DFT results

crystal	symmetry	method	atomic volume [Å^3/atom]
monoclinic KBr2	C2/m	MACE-MPA-0 (machine-learned potential)	44.6